- Tl<sub>2</sub>Ta<sub>3</sub>NbO<sub>11</sub> in C222<sub>1</sub>: Meep, on r2SCAN with the gap of HSE06 efficiency of one zone of a flat lens at a wavelength of 532 nm 69 %